DFT results

Q: What does DFT-r2SCAN give for InPtY (space group P-62m) (after r2SCAN structural relaxation)?
A: The average Fermi velocity is 4.86 ×10⁵ m/s.

Task: estimate the r2SCAN + SOC result for Au3Hf (space group Pmmn) (r²SCAN geometry, a < c < b setting).
Answer: average Fermi velocity 6.33 ×10⁵ m/s

Q: What does DFT-HSE06 give for Be17Ta2 (space group R-3m) (after r2SCAN structural relaxation)?
A: The average Fermi velocity is 7.18 ×10⁵ m/s.

Task: estimate the LAK result for AuCu3-type ScIn3 (space group Pm-3m) (r2SCAN structure).
Answer: average Fermi velocity 8.86 ×10⁵ m/s

Q: What does LAK give for MgZn2-type Na2Cs (after r2SCAN structural relaxation)?
A: The average Fermi velocity is 5.73 ×10⁵ m/s.

Q: What does DFT-r2SCAN give for eta-phase (Ni2Nb3Si) (after r2SCAN structural relaxation)?
A: The average Fermi velocity is 1.53 ×10⁵ m/s.

Task: estimate the DFT-PBEsol result for E-phase NiTiSi (r²SCAN geometry, b < a < c setting).
Answer: average Fermi velocity 2.23 ×10⁵ m/s

Task: estimate the DFT-r2SCAN result for B32 TlNa (after r2SCAN structural relaxation) (remark: the lattice has imaginary phonons at 295 K in one or more functionals).
Answer: average Fermi velocity 7.90 ×10⁵ m/s